compound  space group  system  functional  result
Zn5Au  P-62m  -  MS2  electronic DOS in a window of about ±0.4 eV centered on the Fermi energy 0.173 states/eV per atom
TiTa2O6  P4_2/mnm  V_{Ti}⁰ center, 36-atom simulation cell  r2SCAN  electronic DOS in a window of about ±0.4 eV centered on the Fermi energy 0.211 states/eV per atom; degree of spin polarisation around E_F 55.13 %; total spin magnetic moment of the cell 4 Bohr magnetons; maximum local spin moment 0.874 Bohr magnetons